Computed values

Crystal & Space group & System & Functional & Remark & Result \\
\hline
aqueous equilibrium [AsO3(OH)]²⁻ ⇌ [AsO4]³⁻ + H⁺ & - & - & LC-ωPBE-D3(BJ)/SMD//B3LYP-D4 with no outer waters and a literature proton hydration energy & the same calculation in ωB97M-V/SMD missed its lab check; the method's mean absolute error on like measurements is 4.1 log units & ionisation constant pKa at 25 °C 22.6 \\
gas-phase abstraction reaction of H atoms with ZnCl₂ to give ZnCl and HCl & - & - & transition-state theory with Eckart tunneling on PBE0-D3(BJ)//ωB97X-D3(BJ) & - & log₁₀ of the rate coefficient in cm³ molecule⁻¹ s⁻¹ at 100 °C in the high-pressure limit -12.3; log₁₀ of the rate coefficient in cm³ molecule⁻¹ s⁻¹ at 200 °C in the high-pressure limit -11.7; log₁₀ of the rate coefficient in cm³ molecule⁻¹ s⁻¹ at 300 °C in the high-pressure limit -11.3; log₁₀ of the rate coefficient in cm³ molecule⁻¹ s⁻¹ at 400 °C in the high-pressure limit -11.0 \\
InGaZnO₄ (amorphous, low density, 5.53 g/cm³) & - & O atom (bonded to 1 In, 1 Ga and 1 Zn; 3.40 Å from the defect) at an O vacancy (charge 0; the missing O was bonded to 2 In, 1 Ga and 1 Zn; nearest metals Ga at 1.4 Å, Zn at 1.6 Å, In at 2.5 Å, In at 2.9 Å and Ga at 3.1 Å) & r²SCAN & such values missed their lab check; a learned potential made the glass & ¹⁷O QCC (C_Q) 5.72 MHz; η_Q 0.22 \\
a-SiO₂ (4.1 OH/nm²) & - & reaction [C7H18NO2Si]* + Ru(tmm)(CO)3 → [C7H18NO2Si]Ru(tmm)(CO)2* + CO (Ru(tmm)(CO)3 = tricarbonyl(trimethylenemethane)ruthenium) at a full inhibitor layer of (3-aminopropyl)triethoxysilane (bound by APTES + H* → SiC7H18NO2* + C2H6O; 1.4 per nm²), less one molecule per cell,, lateral cell area 1.45 nm², under 10 Pa of gas & transition-state theory on HSE06-D3(BJ)//r²SCAN+rVV10 & not checked against measurements; an unconfirmed saddle; one patch of a glass that a learned potential made; the slab has a lower form; with estimated vibrations & log10 of the net rate per site in s⁻¹ at 150 °C, ignoring competing reactions -21.4; log10 of the net rate per site in s⁻¹ at 250 °C, ignoring competing reactions -17.7; log10 of the net rate per site in s⁻¹ at 350 °C, ignoring competing reactions -15.1 \\
diamond-cubic Ge & Fd-3m & Be on Ge's site, charge -2, no free-carrier scattering, 1e20 defects/cm³ & PBEsol (partly with r²SCAN force constants) + T-matrix and Boltzmann transport & the same calculation in r2SCAN missed its lab check on dopants that give free carriers; from a small supercell, whose images affect the defect strongly; the host's gap nearly or wholly closes in this functional & decrease in the lattice contribution to the thermal conductivity at 300 K 21 %; Δ(1/κ) at 300 K 5.2 m K/kW \\
aqueous equilibrium [AsO2(OH)2]⁻ + C6H6O2 ⇌ [As(C6H4O2)(OH)4]⁻ & - & ligand, in any protonation state: catecholate & r²SCAN-D4/SMD//B3LYP-D4 with no outer waters & not checked against measurements, and ωB97M-V/SMD's mean absolute error on binding constants is 8.1 log units & common logarithm of the reaction equilibrium constant at 25 °C 1.8 \\
Br in place of one Co atom in the top plane of the ferromagnetic Co(0001) surface & - & bromine relaxes away from the ideal site & r²SCAN+rVV10 on rescaled rev-vdW-DF2 geometries & the same calculation in rev-vdW-DF2 missed its lab check on pure metals & ΔE_sub for μ(Br) = E(HBr gas) − ½ E(H₂ gas) and μ(Co) = E(FM solid Co) -0.80 eV; segregation energy relative to the equivalent site 4.0 Å below the surface (negative if this site is favored) -4.22 eV \\
gas-phase silylation Al(CH3CH(CH3)O)(CH3)2 + Si2H6 → Al(CH3CH(CH3)O)(SiH3)(CH3) + SiH3CH3 & - & - & ωB97X-D3(BJ) & - & Al–C bond distance (reacting bond, first reactant) 1.95 angstrom; Mayer bond order (MBO) of the reactive Al–C bond in the first reactant 1.08; Hirshfeld partial charge on the Al atom of the first reactant 0.61 e; reactive silicon–silicon bond length in the second reactant 2.33 angstrom; Si-Si Mayer bond order (reacting bond, second reactant) 0.95; q_Hirshfeld(Si) at the reaction site in reactant 2 0.2 e \\
non-crystalline In–Ga–Zn oxide with [In]:[Ga]:[Zn] = 1:3:6 & - & Zn atom (bonded to 5 O at 1.91 to 2.34 Å), quenched, defect-free, sample ID 4 & LAK on r²SCAN geometries & such values missed their lab check; a learned potential made the glass & zinc-67 quadrupolar coupling C_Q -28.1 MHz \\
4H-SiC & P6₃mc, no. 186 & Sn on the C site, 4H phase, neutral defects on hexagonal C sites, average over crystal directions & r²SCAN + T-matrix and Boltzmann transport & this method missed its lab check; rough, as it's largely extrapolated to long waves & κ_ph (T = 300 K, n_def = 1 × 10²¹ cm⁻³) 47.5 W/mK \\
non-crystalline In–Ga–Zn oxide with [In]:[Ga]:[Zn] = 1:2:1 & - & O atom (bonded to 2 Ga and 1 Zn; 2.67 Å from the defect) at an O vacancy holding one H (charge +1; as H on metal; the missing O was bonded to 1 In, 2 Ga and 1 Zn; nearest metals Ga at 1.8 Å, In at 2.0 Å, Ga at 2.5 Å, Zn at 2.6 Å and Ga at 3.7 Å) & r²SCAN & not checked against measurements; a learned potential made the glass; without the cell's charged background, about 0.2 eV higher per unit of positive charge; with the core hole its sign may differ & initial-state chemical shift of the O 1s binding energy from its mean in the defect-free film 0.04 eV; initial-state O 1s core-level shift (CLS) from the same atom's binding energy in the pristine structure 0.22 eV \\
Al on Sn's site in free-standing monolayer 1T-SnSe2 & - & - & r²SCAN+rVV10 + spin-orbit coupling & a carrier spreads over the cell; one charge is never the lowest in HSE06 (negative U); such values missed their lab check & charge-state transition level (+1/0) referenced to the VBM 0.33 eV; charge-state transition level (+1/0) under the CBM 0.75 eV; Fermi-level position of the +1/0 charge-state transition, with the vacuum level as zero -5.96 eV; charge-state transition level (0/-1) referenced to the VBM 0.31 eV; charge-state transition level (0/-1) under the CBM 0.76 eV; Fermi-level position of the 0/-1 charge-state transition, with the vacuum level as zero -5.98 eV \\
bare RuAl (110) substrate & - & C atom (bonded to O and Cr; one of 2 alike) of intact adsorbed Cr(CO)6, areal coverage of 1.00 per square nanometer & RPBE ΔSCF on r²SCAN+rVV10 geometries & its lab check passed, but had no case like this; at best metastable, as a reacted form is lower & C 1s binding energy (referenced to the Fermi level, calibrated to one measured line) 285.48 eV \\
Ir(111)-(2×2) with 0.25 ML of O in fcc sites & - & Mo atom (bonded to 6 F, and to O of the surface) of intact adsorbed MoF6, areal coverage of 0.98 per square nanometer & RPBE ΔSCF on r²SCAN+rVV10 geometries & its lab check passed, but had no case like this; partly dissociated, with a bond stretched by over 18%; its calibration, in a metal, may not carry over; a bond of the surface opens; less sure for a transition metal in a compound & Mo 3d5/2 binding energy (referenced to the Fermi level, calibrated to one measured line) 231.45 eV \\
non-crystalline In–Ga–Zn oxide with [In]:[Ga]:[Zn] = 5:1:3 & - & In atom (bonded to 5 O at 2.03 to 2.25 Å), quenched, defect-free, sample ID 4 & r²SCAN & such values missed their lab check, which had only other elements; a learned potential made the glass & ¹¹⁵In C_Q -304 MHz; η_Q 0.30 \\
Ru(0001), with a quarter layer of O in hcp hollows (2×2) & - & surface Ru atom (bonded to 9 Ru, and to O of the adsorbate; 1.1 Å below the adsorbate-free surface's top heavy atom; one of 2 alike) beside adsorbed atomic O, coverage 0.99 per nm² & r²SCAN on r²SCAN+rVV10 geometries & a bond of the surface opens & Q_Bader of Ru (ground state) 0.24 e; Bader charge on Ru in the core-hole state, including the charge of the hole -0.07 e; CLS_max − CLS_min for Ru 3d5/2 over like atoms (initial state) 0.06 eV \\
[RuO(H₂O)₅]²⁺(aq) & - & triplet state, octahedral geometry & ωB97M-V/SMD//B3LYP-D4 with no outer waters & - & WBI(Ru–O_oxo) 1.69; smallest Ru–O(water) Wiberg bond index (WBI) 0.20; maximum Ru–OH₂ Wiberg bond index 0.34 \\
clean Si(001)-2×1 having a lone tin atom in the subsurface position just under the site & - & reaction SiH4(g) → SiH3* + H* (dissociative adsorption) at the two atoms of one dimer (bare Si and bare Si), in-plane supercell area 2.36 nm² & r²SCAN+rVV10 & this method missed its lab check on barriers & E_a (relative to the adsorbed state) 0.21 eV; E_TS − E(separated reactants) -0.18 eV; reverse barrier height E_b,rev 2.08 eV \\
gas-phase dissociation AlF3(SMe2) → AlF2(SMe2) + F & - & - & ωB97M-V//ωB97X-D3(BJ) & not checked against measurements & bond strength (BDE, 0 K) 7.08 eV \\
CuCl₂(001) surface & - & reaction Cu* + 2 Cl* + 2 Hdmae(g) → Cu vacancy + Cu(dmae)2(g) + 2 HCl(g) (dmae = 2-dimethylaminoethoxide) at a top Cu atom (originally bonded to 4 Cl), 1.67 nm² slab cell & RPBE//r²SCAN+rVV10 & r2SCAN+rVV10 missed its lab check on which materials etch; a lower magnetic state may exist; its electronic state is in doubt & overall energy of reaction per atom etched 2.10 eV \\
Si(100)-(2×1):OH,H with one OH and one H per dimer and the OH groups aligned along one side of the row & - & reaction O-H* + MoO2Cl2 → O-MoO2Cl* + HCl (first ligand exchange), in-plane supercell area 1.18 nm² & r²SCAN+rVV10 & - & Mo-O bond length of the newly formed bond in the product 1.86 angstrom \\
LuSi & Cmcm, no. 63 & no deviation from stoichiometry & RPBE + transition-state theory with r²SCAN vibrations & the same calculation in r2SCAN missed its lab check on diffusion in compounds; a lower path may exist & Arrhenius activation energy of the c-axis mass-transport diffusion coefficient of Si (not the tracer coefficient) at 300 °C 2.62 eV; log10 D_Si (cm²/s) at 100 °C, ∥ c, net transport, not tracer -36.5; log10 D_Si (cm²/s) at 300 °C, ∥ c, net transport, not tracer -24.2; log10 D_Si (cm²/s) at 400 °C, ∥ c, net transport, not tracer -20.7 \\
Hf,C-codoped wurtzite AlN with 4.17% of the cation sites occupied by Hf and 4.17% of the anion sites by C & - & zero stress, one Al₄₆Hf₂C₂N₄₆ SQS supercell, coherent switching path through the planar layered-hexagonal structure & DFT-LDA & the same calculation in r2SCAN+rVV10 missed its lab check; real films switch at far lower fields & E_c (intrinsic, max. path slope, forward) 24.9 MV/cm; intrinsic E_c from the steepest slope of the path (backward) 23.5 MV/cm \\
amorphous-phase HfO₂, θ(F) = 6.7 nm⁻² & - & reaction Hf* + 4 F* + Hhfac(g) → Hf vacancy + HfF3(hfac)(g) + HF(g) at a top Hf atom (originally bonded to 5 F and 1 O), 1.19 nm² slab cell & rev-vdW-DF2//r²SCAN+rVV10 & r2SCAN+rVV10 missed its lab check on which materials etch; one patch of a glass that a learned potential made; the surface is metastable, as it has a lower form & overall energy of reaction per atom etched 3.39 eV \\
MoI₃* → MoI₂* + I* on the Mo/Si-terminated (110) surface of tetragonal MoSi₂ & - & - & rev-vdW-DF2 & this method missed its lab check; the saddle has no imaginary mode on a rigid slab & activation barrier relative to the adsorbed reactant 0.56 eV \\
monoclinic (P21/c) ZrO₂ where Al and Sc occupy 6.25% and 6.25% of the cation sites and compensating vacancies occupy 3.12% of the O sites & - & zero stress, one Zr₂₈Al₂Sc₂O₆₂ special quasirandom structure (SQS) & r²SCAN+rVV10 & not checked against measurements; a more distorted form of the stress-free polar phase is lower & energy difference from the polar Pca2_1 phase, E − E(Pca2_1) -38.1 meV per formula unit \\
a-Si:H (10% H, H₁₂Si₁₀₈ cell) & - & reaction Si-H + H2O → Si-OH + H2 of one molecule with one Si-H bond, at one 1.5 Å bond picked for a low transition state, with the attacked Si bonded to H at 1.50, Si at 2.30, Si at 2.32 and Si at 2.32 Å, and the leaving H to 1 Si, at the transition state & r²SCAN+rVV10 & a learned potential made the glass & Bader charge on the attacked Si atom 0.94 e; Bader charge on the leaving H atom -0.55 e; Bader charge of the molecule-derived O -1.36 e; Bader charge q(H) of the transferred atom 0.50 e \\
an adlayer of atomic N on Si-terminated C49-TiSi2(021) (axes a < c < b) & - & 1.36 nm² cell & optB88-vdW//rev-vdW-DF2 & not checked against measurements; the surface itself rearranges & adsorbate formation energy averaged over the layer, 9.6 nm⁻², with the chemical potential set by N₂(g) -1.06 eV \\
Zr₅Sb₃P & P6₃/mcm, no. 193 & r2SCAN lattice parameters and atomic positions & r²SCAN + spin-orbit coupling & - & specific Sharvin conductance, (0001) plane 0.431 ×10¹⁵ S/m²; specific Sharvin conductance, (101̄0) plane 0.316 ×10¹⁵ S/m²; specific Sharvin conductance, (112̄0) plane 0.317 ×10¹⁵ S/m²; specific Sharvin conductance, (101̄1) plane 0.396 ×10¹⁵ S/m² \\
AgO & P42/mmc & r2SCAN structure & HSE06 + Boltzmann transport with a constant relaxation time & the same calculation in r2SCAN missed its lab check on Hall coefficients for a constant mean free path & ordinary R_H (B ∥ a, B → 0, 295 K) -4.12 ×10⁻¹⁰ m³/C; low-field ordinary Hall coefficient R_H at 295 K for B ∥ c 2.05 ×10⁻¹⁰ m³/C; orientation-averaged normal Hall coefficient at 295 K (low field, negative for n-type conduction) -2.06 ×10⁻¹⁰ m³/C \\
a regular O atom near the interface of Al2O3 on cation-terminated In0.5Ga0.5As(001) & - & 0.6 Å into the amorphous Al2O3 from interface 2, the lower cation-terminated (001) face of In0.5Ga0.5As against Al2O3, total charge +1, reaction: H in a bond of the channel → H on the interface's O & HISS & one path at one site in one model; the bonds that change differ from those named; not checked against measurements & E_a (forward) 0.86 eV; back-reaction barrier, E_b,rev 1.43 eV; reaction energy ΔE_r (E_FS − E_IS) -0.58 eV \\
Hf₀.₅Zr₀.₅O₂ (orthorhombic, (100) orientation) on SiO₂ (amorphous) & - & O atom (bonded to 1 H at 0.97 Å, 2 Hf at 2.21 to 2.26 Å and 1 Zr at 2.39 Å; bonded to the added H; 3.2 Å into the orthorhombic Hf0.5Zr0.5O2 from the interface) at interstitial H (charge +1; 4.0 Å into the orthorhombic Hf0.5Zr0.5O2 from the interface) in a stack & HSE & one small model of the interface; the alloy is an ordered stand-in & q_IAO(O) in the ground state -0.74 e \\